DFT results

| Crystal | Functional | d_min(O–Ir), adsorbate O to surface Ir [angstrom] | d_max(O-C) within the adsorbate [angstrom] | Carbon–hydrogen bond length in the adsorbate [angstrom] | Oxygen–hydrogen bond length in the adsorbate [angstrom] |
|---|---|---|---|---|---|
| HCOOH adsorbed on Ir(100) | rev-vdW-DF2 | 2.13 | 1.30 | 1.10 | 1.02 |